| formula | system | theory | remark | result |
|---|---|---|---|---|
| reaction Ru(C2H5)Cp(CO)2* → Ru(cyclo[CCHCHCHCH])(C2H5)(CO)2* + H* on Ru(10-15) precovered with 8.9 CO per nm² | 1.69 nm² of surface per periodic cell | RPBE//rev-vdW-DF2 | the barrier may be far too high, as the path may not begin at the reactant's lowest pose; the reactant is unbound in this method, so this means little | forward activation barrier from the adsorbed reactant 1.22 eV |
| C$_{2}$H$_{2}$(ads) → CHC(ads) + H(ads) on C54-TiSi$_{2}$(131) (Si/Ti termination, a < b < c) | - | rev-vdW-DF2 | this method missed its lab check | forward activation barrier from the adsorbed reactant 1.34 eV; transition-state energy relative to the gas-phase reactant -1.56 eV |
| Al(C5H5)(N(CH$_{3}$)$_{2}$)2* decomposition to Al(N(CH$_{3}$)$_{2}$)2* and C5H5* on the Al/Ru-terminated RuAl(110) slab | - | optB88-vdW//rev-vdW-DF2 | the same calculation in rev-vdW-DF2 missed its lab check; an adsorbate's ring lies on the surface, and has nearly left its metal | forward activation barrier from the adsorbed reactant 0.78 eV |
| Ir(acac)(CO)$_{2}$* → Ir(CO)$_{2}$* + acac* step on Ir(211) with 6.6 CH$_{3}$ per 100 Å² preadsorbed | 1.82 nm² cell, acac: acetylacetonate | RPBE//rev-vdW-DF2 | the reactant is unbound in this method, so this means little | forward activation barrier from the adsorbed reactant 0.00 eV |
| decomposition of adsorbed SiCl$_{3}$N(C(CH$_{3}$)(NCH$_{3}$))(CH$_{3}$) to adsorbed N,N'-dimethylacetamidinate and adsorbed SiCl$_{3}$ over the Co/Si-terminated (110) surface of CoSi$_{2}$ | Me-amd: N,N'-dimethylacetamidinate | rev-vdW-DF2 | this method missed its lab check; a lower, chelated state may have been missed; the saddle is mainly another motion than the bond's breaking | forward activation barrier from the adsorbed reactant 0.62 eV |
| reaction AlH$_{3}$Br* → AlH$_{3}$* + Br* on Al-terminated D023-ZrAl$_{3}$(110) | - | r2SCAN+rVV10//rev-vdW-DF2 | the same calculation in rev-vdW-DF2 missed its lab check | forward activation barrier from the adsorbed reactant 0.15 eV |
| reaction Hf(CH3O)(MeCp)2(CH3)(NH3)* → Hf(CH3O)(MeCp)2(CH3)* + NH3* on Hf/N-terminated HfN(100) | - | rev-vdW-DF2 | this method missed its lab check; the barrier may be far too high, as the path may not begin at the reactant's lowest pose; only an estimate, as no saddle converged | forward activation barrier from the adsorbed reactant 1.17 eV |
| elementary step AlCl3* → AlCl2* + Cl* on the Al termination of Al3Ta(110) at 7.2 nm⁻² Br precoverage | in-plane cell area 1.4 nm² | optB88-vdW//rev-vdW-DF2 | the same calculation in rev-vdW-DF2 missed its lab check on clean surfaces' barriers; the surface itself rearranges; the layer has a lower arrangement that the search missed; may include a further rebuilding of the surface | forward activation barrier from the adsorbed reactant 0.84 eV |
| decomposition of CH$_{3}$CHCH$_{2}$* to CH$_{2}$CHCH$_{2}$* + H* over Al/Rh-terminated RhAl(110) in the presence of coadsorbed Al(CH$_{3}$) (5.9 nm⁻²) | 1.01 nm² of surface per periodic cell | optB88-vdW//rev-vdW-DF2 | the same calculation in rev-vdW-DF2 missed its lab check on clean surfaces' barriers; the layer rearranges into a higher form than its reference, and a lower one may exist | forward activation barrier from the adsorbed reactant 2.66 eV; transition-state energy relative to the gas-phase reactant 2.37 eV |
| (CH3)2NNH2* dissociation to CH3N(CH2)NH2* + H* on Cl/Rh(111) with 6.0 Cl atoms/nm² | in-plane cell area 1.01 nm² | rev-vdW-DF2 | this method missed its lab check on clean surfaces' barriers | forward activation barrier from the adsorbed reactant 0.66 eV; coverage-induced shift of the transition-state energy from its clean-surface value, both relative to the gas phase 0.15 eV |
| Si$_{2}$H$_{6}$* → 2 SiH$_{3}$* on Si-terminated tetragonal MoSi$_{2}$(112) with 5.6 I/nm² preadsorbed | 1.24 nm² of surface per periodic cell | optB88-vdW//rev-vdW-DF2 | the same calculation in rev-vdW-DF2 missed its lab check on clean surfaces' barriers; the surface itself rearranges; the barrier may be far too high, as the path may not begin at the reactant's lowest pose; the layer rearranges into a higher form than its reference, and a lower one may exist; the search may have missed a lower arrangement of the layer | forward activation barrier from the adsorbed reactant 1.93 eV; E$_{a}$,rev (from separately adsorbed products) 1.67 eV |
| the reaction SiCl2N(CH3)2* → N(CH3)2* + SiCl2* on Sc/Si-terminated ScSi(010) (axes c < a < b) | - | rev-vdW-DF2 | this method missed its lab check; further bonds break past the saddle | forward activation barrier from the adsorbed reactant 0.88 eV |
| reaction Ni(CH3N(CH3)CH2CHN(CH3)CH3)* → Ni* + CH3N(CH3)CH2CHN(CH3)CH3* on Ni/Si-terminated NiSi(010) (axes b < a < c) | - | r2SCAN+rVV10//rev-vdW-DF2 | the same calculation in rev-vdW-DF2 missed its lab check | forward activation barrier from the adsorbed reactant 1.01 eV |
| reaction SiH3Cl* → SiH3* + Cl* on Ni-terminated δ-Ni2Si(100) (axes b < a < c) precovered with 5.7 Cl per nm² | 1.05 nm² of surface per periodic cell | optB88-vdW//rev-vdW-DF2 | the same calculation in rev-vdW-DF2 missed its lab check on clean surfaces' barriers; the layer rearranges into a higher form than its reference, and a lower one may exist; the barrier may be too high, as the path starts above the reactants' lowest state | forward activation barrier from the adsorbed reactant 0.34 eV |
| SiH$_{2}$I$_{2}$* → SiH$_{2}$I* + I* on Si-terminated Mo$_{3}$Si(110) with 8.9 Si/nm² preadsorbed | 1.35 nm² of surface per periodic cell | r2SCAN+rVV10//rev-vdW-DF2 | the same calculation in rev-vdW-DF2 missed its lab check on clean surfaces' barriers; DFT didn't follow the whole path | forward activation barrier from the adsorbed reactant 0.32 eV; E$_{a}$,rev (from separately adsorbed products) 1.54 eV; transition-state energy relative to the gas-phase reactant -0.33 eV |
| elementary step CNH$_{2}$* + * → CNH* + H* on NiAl(100) with Al termination | - | r2SCAN+rVV10//rev-vdW-DF2 | the same calculation in rev-vdW-DF2 missed its lab check | forward activation barrier from the adsorbed reactant 1.14 eV |